Computed values

Within r2SCAN+D3(BJ), orthorhombic TiS3 (space group Cmcm) ((010) in-plane biaxial strain of +0.75%) is found to have a longest S bond length in the first coordination shell of 2.658 Å and a (010) out-of-plane strain of -0.304 %. Within rev-vdW-DF2, hexagonal ScBC (space group P6_3/mmc) is found to have a density of states within about 0.2 eV of the Fermi energy of 0.126 states/eV per atom. rhombohedral BaSrI3Cl (space group R3m) was studied in PBEsol, where its orientationally averaged effective hole mass (harmonic average) equals 0.859 m_e and its largest normal-mode wavenumber at the simulation cell's Brillouin-zone center equals 133.4 cm-1. tetragonal CaLaS2 (space group P4/mmm) was studied in LDA, where its density of states within about 0.2 eV of the Fermi energy equals 0.303 states/eV per atom, its average band velocity magnitude at EF equals 7.337 10⁵ m/s, its Voigt–Reuss–Hill shear modulus equals 45.49 GPa, its Young's modulus (Voigt–Reuss–Hill average) equals 115.2 GPa, its elastic constant C11 equals 138.8 GPa and its elastic constant C12 equals 84.82 GPa. cubic RuCu2Ag (space group F-43m) was studied in PET-OMat-S (machine-learned potential), where its atomic volume equals 14.1 Å3/atom. tetragonal WPd3In2 (space group P4/mmm) was studied in HSE06 (remark: without LO-TO splitting), where its top zone-centre optical mode equals 178 cm-1. monoclinic LaSc5O9 (space group Cm) (uniaxial [010] strain of -1.6%) was studied in PBEsol, where its total energy per atom referenced to zero strain equals 2.078 meV atom⁻¹ and its tension-positive uniaxial stress equals -3.568 GPa. Pb2Bi2STe4 (space group R3m) was studied in r2SCAN+rVV10, where its formation energy equals -0.35 eV per atom. hexagonal NaBrCl2 (space group P6_3/mmc) was studied in PBEsol, where its atomic volume equals 30.0 Å3/atom. When InS (β, orthorhombic, Pnnm) is measured, the band gap is 2.07 eV (indirect). cubic InS (space group Fm-3m) was studied in MS-B86bl, where its calculated electronic band gap equals 0.00 eV. NbIrRhPt (space group Pmmm) was studied in WC, where its calculated electronic band gap equals 0.00 eV. In experiments on unstrained Cu2HgGeS4 (high-temperature orthorhombic, Pmn21), the band gap is 1.6 eV. stannite Cu2HgGeS4 (space group I-42m) (uniaxial [110] strain of -2.25%) was studied in LDA (remark: doubtful: the gap is so narrow that the bands may be crossed or inverted), where its calculated lowest direct bandgap equals 0.122 eV. Within PBEsol+SOC, tetragonal Mn4Al3Si (space group P4/mmm) is found to have a density of states within about 0.2 eV of the Fermi energy of 0.839 states/eV per atom, a highest spin moment of any atom of 1.920 μ_B and a largest absolute orbital contribution to an atom's magnetic moment of 0.044 μ_B. Within PBEsol, AcSeCl (space group F-43m) is found to have a largest normal-mode wavenumber at the simulation cell's Brillouin-zone center of 193.4 cm-1. GeCu2O4 (space group C2/c) was studied in HSE06, where its calculated electronic band gap equals 3.20 eV. Within r2SCAN, orthorhombic InGa2Al2N5 (space group Imm2) is found to have an orientationally averaged effective hole mass (harmonic average) of 0.580 m_e. Within r2SCAN, tetragonal Cs2Sr2PBi (space group P4mm) is found to have an effective mass of electrons of 0.22 m_e. Within PBEsol, tetragonal SrScPt2Zn (space group I-4m2) is found to have a ρλ figure of merit for basal-plane transport of 21.58 10⁻¹⁶ Ω m², a c-axis resistivity–mean free path product of 15.41 10⁻¹⁶ Ω m², a VRH Poisson's ratio of 0.359, an isotropic aggregate VP of 3.752 km s⁻¹, a transverse acoustic velocity vT in polycrystalline form of 1.759 km s⁻¹ and a Debye temperature (elastic) of 214.9 K. Within evGW0@r2SCAN, monoclinic ordered In0.75Al0.25N (space group Pm) is found to have a calculated lowest direct bandgap of 1.067 eV. Within rSCAN, ScZr2MgN (space group P4/mmm) (+0.8% biaxial strain in the (001) plane) is found to have an atomic volume of 18.5 Å3/atom. Within PBEsol, cubic HfTaNbAu (space group F-43m) is found to have a density of states within about 0.2 eV of the Fermi energy of 0.855 states/eV per atom, an average band velocity magnitude at EF of 3.337 10⁵ m/s, a Voigt–Reuss–Hill shear modulus of 62.26 GPa, a Young's modulus (Voigt–Reuss–Hill average) of 167.7 GPa, an elastic constant C11 of 232.9 GPa and an elastic constant C12 of 156.4 GPa. rhombohedral YSbO3 (space group R3m) (at 1.5 gigapascals) was studied in r2SCAN+D3(BJ)-ATM+SOC, where its calculated electronic band gap equals 3.93 eV. Within PBEsol+D3(BJ), rhombohedral BaSrPCl (space group R3m) is found to have an atomic volume of 30.2 Å3/atom. orthorhombic YAg2GaSi (space group Cmcm) was studied in MACE-MPA-0 (machine-learned potential), where its atomic volume equals 19.4 Å3/atom.